First-principles data

In₂Sb₂B₃N₃Te₆ in P3 by rev-vdW-DF2 -> volume per atom 26.1 A^3/atom
HfWRe2N6 in Amm2 by DFT (r2SCAN) -> net spin moment 0.00 Bohr magnetons per atom
Cs2NaAs3O9 in P63/m by DFT (r2SCAN) -> net spin moment 0.00 Bohr magnetons per atom
NaBa7Fe2Ti3Nb3O24 in R3m by r²SCAN+U -> shear modulus 85 GPa, elastic modulus (E) 212 GPa